Calculated properties

We ran r2SCAN on the (100) face of Au1 Ni2 Zn1 (I-4m2, tetragonal) (slab thickness = 5.6 Å) (remark: doubtful: it includes the strain energy of another functional's geometry) and found that its surface formation energy is 1.76 J m-2.

When Br5 Rb1 S1 Ta1 Tl1 (Imm2, orthorhombic) is calculated with TPSS, the computed E_g is 1.72 eV.

When a sheet of I2 La2 Pb1 (R-3m, rhombohedral) (layer number N = 1) is calculated with rVV10, the E_vac − E_VBM is 4.45 eV.

When Sc4 Se3 Sn1 (Cmmm, orthorhombic) is calculated with PET-MAD-S 1.6 (machine-learned potential), the mean atomic volume is 21.8 Å3/atom.

We ran r2SCAN on the (11-20) face of Au1 Bi2 Cu3 Sn2 (P3m1, trigonal) (slab thickness = 8.6 Å) and found that its work function φ is 4.46 eV.

We ran LDA on the (100) face of La1 Sb2 (P4/nmm, tetragonal) (slab thickness = 4.5 Å) (remark: doubtful) and found that its average DOS within approximately ±0.2 eV of the Fermi level is 0.465 states/eV per atom.

We ran r²SCAN+SOC on the (11-20) face of Au1 Bi1 Cu1 In1 (P3m1, trigonal) (slab thickness = 8.7 Å) and found that its work function φ is 4.37 eV.

We ran HSE06 on a (100) film of Nb2In5 (about 10 Å thick, with Ga for the outermost In) and found that its work function φ is 3.95 eV.

We ran PBEsol on ruthenium substituting for iridium (Ru_{Ir}) in Al5 Ir1 Ti1 (P4/mmm, tetragonal) (1 out of 4) and found that its energy of substitution is 0.62 eV.

We ran r2SCAN on germanium substituting for aluminum (Ge_{Al}) in Al1 C2 O6 Rb1 (R-3, rhombohedral) (1 out of 4) and found that its lattice parameter a is 4.745 Å, its cell length c is 19.21 Å, its average of the 6 shortest interatomic distances from the doping site is 2.045 Å and its relative change in volume per atom is 2.506 %.

When Ge2 O5 Sr1 (P-1, triclinic) is calculated with DD-r²SCANH, the computed maximum gap around the Fermi energy is 5.804 eV and the computed electronic gap between occupied and empty levels is 5.804 eV.

We ran r2SCAN on a neutral titanium vacancy defect (Vac_{Ti}) (site 1 of 2) in Al2 In1 Ir2 Ni1 Ti3 (Amm2, orthorhombic) (27-atom supercell) and found that its average DOS within approximately ±0.4 eV of the Fermi level is 0.507 states/eV per atom.